crystal; symmetry; theory; bulk modulus [GPa]
Sr₅EuMg₂Ag₄; I4/mmm; r2SCAN; 27
Ba₄SbBr₅; Immm; PET-OMat-S+D3(BJ) (machine-learned potential); 22
Ga4P2AsSb; P-4m2; PBEsol; 71
CaAuSi3; I4mm; PBEsol; 96
ScTaIr₂; Cmmm; MACE-MPA-0 (machine-learned potential); 215
In₂GaAl₂N₅; I4̄m2; r2SCAN; 177
Cr₂Pt; Fd3̄m; PET-OMat-S (machine-learned potential); 220
Na₃VS₂Se₂; Fmm2; PET-OMAD-S (machine-learned potential); 24
K₄SSe; P4/mmm; PBEsol; 19
Cd₃HgS₂Te₂; P3m1; PBEsol; 48
Cu₃SbTe₄; I4̄2m; PBEsol; 58
sulvanite-type Cu3VTe4; P-43m; PBEsol; 36
Li₂TeI₆; R3̄; PET-OMat-S+D3(BJ) (machine-learned potential); 15
CdIn₂SnN₄; I4̄2m; PET-OMat-S (machine-learned potential); 117
Ti3Pt3Sn2Si; P3m1; PBEsol; 159
Al₄GaNAs₄; I4̄; PET-OMAD-S (machine-learned potential); 84
Hf2MoPt; Fm-3m; r2SCAN; 193
Sc3CoPd2; P4/mmm; r2SCAN; 113
CaZn₂Ag₂; I4/mmm; PET-OMat-S (machine-learned potential); 50
TiMoAlN; P-6m2; PET-MAD-S 1.6 (machine-learned potential); 170
Sr3BiBr3; Pm-3m; PET-OMAD-S+D3(BJ) (machine-learned potential); 30
Y₂Cu₂Sn; Cmmm; PET-OMat-S (machine-learned potential); 74
AgIn₂BiS₂; I4̄m2; LDA; 57
CsYTlInI6; R3; PBEsol; 11